DFT results

With DFT-PBEsol, we obtain for $\mathrm{v_{Ca}}^{0}$ in AlRh$_{3}$Ca$_{2}$Si$_{4}$ (P$\bar{4}$m2) (30-atom cell) a density of states N(E) averaged over approximately E$_{F}$ ± 0.4 eV of 0.511 states/eV per atom.

With PET-OMat-S (machine-learned potential), we obtain for Ti4NbN4 (I4/m) a lowest zone-centre optic mode frequency (negative when imaginary) of 140.3 cm-1.

With HSE06+D3(BJ), we obtain for In substituting for Sn (site 2 of 4) in VSn4S3Se7 (P3m1) (1 in 12) (remark: doubtful: the cells may differ in a second way, such as a distortion that only some of them made, so their differences needn't come from the stated change) a total spin moment m$_{s}$ of the cell of 4.588 μ_B.

Calculations on $\mathrm{Cl_{O}}$ (next to 3 Co and 1 Cu) in CrCoCu$_{2}$O$_{4}$ (C2/m) (1 in 16) with optB88-vdW (remark: doubtful) yield a total spin moment m$_{s}$ of the cell of 0.979 μ_B.

Calculations on Ba2SrAg6 (P6/mmm) with DFT-HSE06 yield a bulk elastic modulus of 32 GPa.

Calculations on the (100) surface of La3Ni7Cu2 (C2/m) (12.3 Å film) with DFT-PBEsol yield a density of states N(E) averaged over approximately E$_{F}$ ± 0.2 eV of 0.665 states/eV per atom.

With DFT-HSE06, we obtain for a 2D sheet of CrOCl (chromium(III) oxychloride) (Pmmn) (1 layer) a calculated energy band gap of 3.34 eV. As measured, bulk CrOCl (Pmmn) has a band gap of 2.8 eV (bulk).

With r2SCAN+D3(BJ)-ATM, we obtain for $\mathrm{v_{Hf}}^{0}$ in Zn$_{9}$Hf$_{2}$La (R$\bar{3}$m) (36-atom cell) a density of states N(E) averaged over approximately E$_{F}$ ± 0.4 eV of 0.524 states/eV per atom.

With DFT-r2SCAN, we obtain for $\mathrm{v_{Ba}}^{0}$ in CoFeBaP$_{2}$ (I$\bar{4}$m2) (25-atom cell) a density of states N(E) averaged over approximately E$_{F}$ ± 0.4 eV of 0.381 states/eV per atom.

Calculations on ordered Ba$_{0.25}$Sr$_{0.75}$S (P4/mmm) with DFT-PBEsol yield a hole effective mass (harmonic mean over directions) of 0.515 m₀, a G$_{H}$ of 31.48 GPa, an E$_{Hill}$ of 78.32 GPa, an elastic stiffness coefficient c$_{11}$ of 90.36 GPa and an elastic stiffness coefficient c$_{12}$ of 44.30 GPa.

With DFT-r2SCAN, we obtain for a (11$\bar{2}$0) slab of KCrS$_{2}$ (potassium chromium disulfide) (P$\bar{3}$m1) (3.6 Å film) a mean nearest-neighbor separation of 2.422 Å, a separation of the film's two opposite outermost atomic planes of 2.853 Å and a minimum nearest-neighbour distance of 2.254 Å.

With DFT-PBEsol, we obtain for Al$_{2}$AuCa (Cmcm) a formation energy per atom of -0.60 eV atom⁻¹.